Simulation summary

1. Ba4H4Se4I3Br (space group Cm): LDA calculated band gap 3.03 eV